Simulation summary

Formula & Symmetry & Case & Method & Result \\
\hline
Zr2IrZn & P2_1/m & (0 1 0) surface plane, 8.6 Å slab & GGA-PBEsol & density of states within about 0.2 eV of the Fermi energy 0.715 states/eV per atom \\
WRu2Si & P4/mmm & - & GGA-PBEsol & formation energy from the elements -0.40 eV/atom \\
NaLuSe2 & R-3m & (11-20) surface, 4.0 Å film & PET-OMAD-S (machine-learned potential) & surface energy σ 0.49 J/m² \\
CuC4N2H4Cl2 & - & sheet & GGA-PBEsol & valence band maximum below the vacuum level 5.30 eV \\